First-principles data

1. Co3Hf on amorphous HfSiO4: r²SCAN with HSE06 band edges (remark: a learned potential made the glass; doubtful) hole injection barrier 4.616 eV
2. largely disordered Cr3Zr on amorphous ZrO2: r²SCAN with HSE06 band edges (remark: a learned potential made the glass; doubtful) hole injection barrier 4.219 eV